First-principles data

DFT (r2SCAN) run on LaFeSi in P4/nmm finished: formation energy from the elements = -0.5 eV atom⁻¹
DFT (PBE) run on orthorhombic BaInBi2 in Imm2 finished: magnetization M = 0.0 μ_B/atom